diamond cubic Si, As at a substitutional site adjacent to S at a substitutional site, charge 0, spin 1/2, about Cs symmetry, nucleus: Si with 4 Si at 2.36 to 2.37 Å, 5.87 Å from the atom with the most spin, mean of 2 alike by PBEsol on HSE06 geometries (remark: the cell is far too small for this state; the isotropic part lacks core polarization) -> isotropic part of the ²⁹Si hyperfine tensor -20.1 MHz, silicon-29 dipolar hyperfine coupling constant (A∥ − A_iso)/2 -0.43 MHz